clean RuAl(110) surface after uptake of 8.0 Cl atoms/nm², 1.00 nm² surface cell | r²SCAN+rVV10 (remark: from a provisional projection; r2SCAN+rVV10's magnetism here may be an artefact) | mean Cl-Ru ICOHP (added Cl bonded to 1 Al and 2 Ru) -1.49 eV | mean Cl-Ru bond order ICOBI (added Cl bonded to 1 Al and 2 Ru) 0.24 | mean Cl-Al ICOHP (added Cl bonded to 1 Al and 2 Ru) -4.56 eV | mean Cl-Al bond order ICOBI (added Cl bonded to 1 Al and 2 Ru) 0.52
Ru(0001) slab with a (2×2) O_hcp adlayer at ¼ ML and 15.9 added Cl adatoms per nm², 1.01 nm² surface cell | r²SCAN+rVV10 (remark: a rebuilt layer, which a real surface needn't reach; from a provisional projection) | mean ICOHP per Cl–Ru bond, added Cl with 2 Ru neighbours -2.60 eV | mean BO(Cl–Ru) by ICOBI, added Cl bonded to 2 Ru 0.43